Simulation summary

Task: estimate the r2SCAN result for a sheet of MoReS4.
Answer: work function 4.53 eV

Task: estimate the PBEsol result for Mn (space group #69) (at 20 GPa).
Answer: net magnetic moment 0.00 μB per atom